DFT results

[DFT-HSE06] CaIr2Sn2 (110) (#129), 4.4 Å thick film (remark: doubtful): density of states within about 0.2 eV of the Fermi level = 0.296 states/eV per atom
[rVV10] GeNbTe4 (#36), 2D sheet, 2L: density of states within about 0.2 eV of the Fermi level = 0.517 states/eV per atom
[WC] AuGa2 (Fm-3m), (111) surface, 14.0 Å film: density of states within about 0.2 eV of the Fermi level = 0.380 states/eV per atom
[DFT-PBEsol] YSc4Hf (Amm2), (010) surface, 9.8 Å film: density of states within about 0.2 eV of the Fermi level = 1.614 states/eV per atom
[r2SCAN+SOC] BiF2Sr2 (101) (#139), 15.5 Å thick film: density of states within about 0.2 eV of the Fermi level = 0.161 states/eV per atom
[DFT-PBEsol] AgLaPdSn2 (100) (#129), 9.1 Å thick film: density of states within about 0.2 eV of the Fermi level = 0.671 states/eV per atom
[rev-vdW-DF2] Ge2Ru3Ta (101) (#123), 11.4 Å thick film: density of states within about 0.2 eV of the Fermi level = 0.536 states/eV per atom
[DFT (LDA)] In2Rh (111) (#225), 10.9 Å thick film (remark: doubtful): density of states within about 0.2 eV of the Fermi level = 0.507 states/eV per atom
[DFT-r2SCAN] Al3MgRu2, (110)-oriented film, ~9 Å thick, indexed on the ordered crystal's axes, outermost Al replaced by In (remark: doubtful): density of states within about 0.2 eV of the Fermi level = 0.585 states/eV per atom
[BLYP] Au2MgMn (110) (#123), 11.3 Å thick film: density of states within about 0.2 eV of the Fermi level = 0.452 states/eV per atom, spin polarisation near the Fermi level = -39.84 %, largest spin moment on one atom = 4.080 μB
[HSE03] ordered Zr0.8Ti0.2N (#87): density of states within about 0.2 eV of the Fermi level = 0.351 states/eV per atom
[DFT-r2SCAN] CaAu2GaAl (P4/nmm): density of states within about 0.2 eV of the Fermi level = 0.403 states/eV per atom
[mBEEF] AlB2-type vanadium diboride (10-11), 11.7 Å thick film: density of states within about 0.2 eV of the Fermi level = 0.349 states/eV per atom
[DFT-PBEsol] SrCa2In2Ge (Cmcm), (010) surface, 5.8 Å film: density of states within about 0.2 eV of the Fermi level = 0.551 states/eV per atom
[DFT (LDA)] Mo5Ta (10-10) (#164), 15.5 Å thick film (remark: doubtful): density of states within about 0.2 eV of the Fermi level = 0.705 states/eV per atom
[DFT-PBEsol] BaNi2Si (#166): density of states within about 0.2 eV of the Fermi level = 0.738 states/eV per atom, mean Fermi velocity = 4.071 10⁵ m/s, shear modulus (Hill average) = 28.72 GPa, Young's modulus (Hill average) = 76.72 GPa, elastic constant C11 = 161.7 GPa, elastic constant C12 = 61.09 GPa
[DFT-HSE06] GeMnSc (001) (#129), 13.4 Å thick film: density of states within about 0.2 eV of the Fermi level = 0.292 states/eV per atom, spin polarisation near the Fermi level = -65.17 %, largest spin moment on one atom = 3.827 μB
[DFT (LDA)] CuGaZn3 (#63): density of states within about 0.2 eV of the Fermi level = 0.206 states/eV per atom
[MS-B86bl] Al3AuRh2Zr3 (#189): density of states within about 0.2 eV of the Fermi level = 0.364 states/eV per atom
[DFT (LDA)] AlNbRu2 (110) (#123), 6.5 Å thick film: density of states within about 0.2 eV of the Fermi level = 0.800 states/eV per atom
[OFR2] Nb4PtTa5 (#123): density of states within about 0.2 eV of the Fermi level = 1.098 states/eV per atom
[r2SCAN+rVV10] Ir3Pt (11-20) (#166), 6.8 Å thick film: density of states within about 0.2 eV of the Fermi level = 1.327 states/eV per atom
[HSE03] MoS2TaTe2 (#6), 2D sheet, 2L: density of states within about 0.2 eV of the Fermi level = 0.464 states/eV per atom
[HSEsol] Co3Ge3Ti2W (010) (#38), 20.9 Å thick film: density of states within about 0.2 eV of the Fermi level = 0.204 states/eV per atom, spin polarisation near the Fermi level = 63.62 %, largest spin moment on one atom = 1.798 μB
[HISS] BaGaPd, (110)-oriented film, ~10 Å thick, indexed on the ordered crystal's axes, outermost Ba replaced by La: density of states within about 0.2 eV of the Fermi level = 0.524 states/eV per atom
[DFT-r2SCAN] CaGa2Sn (Pnma), (001) surface, 11.3 Å film (remark: doubtful): density of states within about 0.2 eV of the Fermi level = 0.379 states/eV per atom
[DFT-PBEsol] PdNiF2 (R-3m), (11-20) surface, 4.3 Å film (remark: doubtful): density of states within about 0.2 eV of the Fermi level = 0.884 states/eV per atom, spin polarisation near the Fermi level = -83.18 %
[DFT-HSE06] AgSb5Sn4 (001) (#139), 15.0 Å thick film: density of states within about 0.2 eV of the Fermi level = 0.364 states/eV per atom
[DFT-HSE06] AgPt2Zn2 (#127): density of states within about 0.2 eV of the Fermi level = 0.217 states/eV per atom
[DFT-HSE06] ordered Mg0.8Zn0.2Cu (110) (#123), 6.5 Å thick film (remark: doubtful): density of states within about 0.2 eV of the Fermi level = 0.268 states/eV per atom
[vdW-DF3-opt2] AgPt4 (101) (#87), 9.9 Å thick film: density of states within about 0.2 eV of the Fermi level = 1.478 states/eV per atom
[DFT-HSE06] NbPtSi (110) (#62), 8.2 Å thick film: density of states within about 0.2 eV of the Fermi level = 0.483 states/eV per atom